First-principles data

Crystal & System & Method & Remark & Reactive adsorption energy from the gas (negative if exothermic) [eV] \\
\hline
AlHMe2 adsorbed on amorphous SiO2 with 4.1 OH per nm² & coverage 0.69 per nm², reacted: split into AlC2H6 (on O) and H (on Si), 1 Al-H bond opened & rev-vdW-DF2//r2SCAN+rVV10 & the same calculation in r2SCAN+rVV10 missed its lab check; one small patch, and a learned potential made the glass; counts from the monomer, though the vapour can be largely dimers; the surface is metastable, as it has a lower form; other products may be lower & -1.99 \\
H₂O₂ on clean Si(100)-p(2×2) with buckled dimers & coverage 0.85 per nm², reacted: split into 2 × OH (on Si), 1 O-O bond opened & RPBE-D3//r2SCAN+rVV10 & the same calculation in r2SCAN+rVV10 missed its lab check; other products may be lower & -6.16 \\